M06 gives orthorhombic Cd₃SSe₄Zn₂ (Imm2) (+0.75% biaxial strain parallel to (001)) (remark: doubtful: the k-mesh, or the interpolation on it, may be too coarse) a theoretical smallest direct gap of 2.197 eV.